Computed values

LuGaB2O6 (R-3, no. 148)
functional: WC
remark: doubtful: it includes the strain energy of another functional's geometry
energy of mixing from LuBO3 and GaBO3 in the R-3c structure: -2.434 meV/atom